At the DFT-r2SCAN level, MgCdCu3Sn (P63mc) shows a density of states within about 0.4 eV of the Fermi level of 0.215 states/eV per atom.

According to DFT-PBEsol, Mn3Se4 (P63/m) (spin-restricted) has a density of states within about 0.4 eV of the Fermi level of 1.007 states/eV per atom and an energy relative to the ferromagnetic start of 186.0 meV per Mn atom.